Formula, Space group, Case, Method, Surface energy per unit area [J/m²]
hexagonal CGe3Hf5, P6_3/mcm, (11-20) surface, r2SCAN, 1.94
Li2CuSn, F-43m, (111) surface, r2SCAN, 0.66
hexagonal Ge3Hf5Os, P6_3/mcm, (10-10) surface, PBEsol, 1.32
monoclinic Cd2O6SnTi, P2_1/c, (010) surface, r2SCAN, 1.18